Computed values

intermetallic Pt2Cd3InZn2 (I4mm) by PBEsol → heat of formation -0.16 eV atom⁻¹
titanium tin selenide TiSnSe4 (P2/m), isolated sheet, thickness 1 layer by MACE-MPA-0 (machine-learned potential) (remark: doubtful: it includes the strain energy of another functional's geometry) → heat of formation -0.68 eV atom⁻¹
Sc2In2AlGaN6 (Cm) by PET-MAD-S 1.6+D3(BJ) (machine-learned potential) → heat of formation -0.98 eV atom⁻¹
NaBiS2 (sodium bismuth sulfide) (R-3m) by PBE+D3(BJ) (remark: doubtful: it includes the strain energy of another functional's geometry) → heat of formation -0.89 eV atom⁻¹
ordered Zr0.25Ti0.75B2 (P6/mmm) by revTPSS (remark: doubtful: it includes the strain energy of another functional's geometry) → heat of formation -1.10 eV atom⁻¹
ordered Ga0.5Al0.5As (Pmn2_1) by PET-MAD-S 1.6 (machine-learned potential) → heat of formation -0.53 eV atom⁻¹
TiZr2SiO8 (C2/m) by PBE → heat of formation -3.01 eV atom⁻¹
ordered Ta0.25Nb0.75S2 (P-3m1) by rVV10 → heat of formation -1.15 eV atom⁻¹
ThGe2 (thorium digermanide) (Cmcm) by PET-MAD-S 1.6 (machine-learned potential) → heat of formation -0.66 eV atom⁻¹
VNbO4 (Pmn21) by LDA → heat of formation -2.85 eV atom⁻¹
BiSbTe3 (R3m) by PBE+D3(BJ) → heat of formation -0.17 eV atom⁻¹
GeSb2S2Te2 (R3m), isolated sheet, thickness 1 layer by TPSS (remark: doubtful: it includes the strain energy of another functional's geometry) → heat of formation -0.10 eV atom⁻¹
MgCd2ZnTeS3 (P1) by PBEsol → heat of formation -0.74 eV atom⁻¹
Ca3ZnO4 (P-43m) by MACE-MPA-0 (machine-learned potential) → heat of formation -2.55 eV atom⁻¹
Li3AgMg2C4O12 (P1) by SevenNet-l3i5 (machine-learned potential) → heat of formation -1.79 eV atom⁻¹
titanium platinum silicide TiPtSi2 (Pmc2_1) by LDA (remark: doubtful: it includes the strain energy of another functional's geometry) → heat of formation -0.56 eV atom⁻¹
α-Sr2VO4 (I4/mmm) by PBE → heat of formation -2.77 eV atom⁻¹
ordered Si0.75Ge0.25 (Cc) by PBEsol → heat of formation 0.13 eV atom⁻¹
PbZnSSe (P3m1) by r2SCAN+D3(BJ) (remark: doubtful: it includes the strain energy of another functional's geometry) → heat of formation -0.61 eV atom⁻¹
theta-aluminum oxide (C2/m) by r2SCAN+D3(BJ)-ATM → heat of formation -3.32 eV atom⁻¹ [measured: Al2O3 (corundum, R-3c): formation enthalpy = -1675.7 kJ/mol (298 K, calorimetry)]
SnGeBi4Te8 (C2/m) by LDA (remark: doubtful: it includes the strain energy of another functional's geometry) → heat of formation -0.19 eV atom⁻¹
IrNiGe2 (Pmn21) by PBE → heat of formation -0.34 eV atom⁻¹
yttrium aluminum nitride YAl3N4 (I4/mmm) by r2SCAN (remark: doubtful: it includes the strain energy of another functional's geometry) → heat of formation -1.28 eV atom⁻¹
Be6TeS5 (Cm) by PBEsol → heat of formation -0.92 eV atom⁻¹